First-principles data

*MoO<sub>2</sub>Cl<sub>2</sub> + *Si → *MoO<sub>2</sub>Cl + *SiCl on Mo(111); rev-vdW-DF2 (remark: this method missed its lab check; the top lies below the separated reactants or products); activation barrier from the separately adsorbed reactants 0.49 eV
the reaction cyclo[C(CH(CH3)2)CHCHC(CH2)CHCH]* + O* → cyclo[C(C(CH3)2)CHCHC(CH2)CHCH]* + OH* on Ru(0001); optB88-vdW//rev-vdW-DF2 (remark: the same calculation in rev-vdW-DF2 missed its lab check); activation barrier from the separately adsorbed reactants 1.66 eV